DFT results

Task: estimate the r2SCAN+rVV10 result for Tl2Se3 in C2/c.
Answer: cell volume per atom 27.6 Å3/atom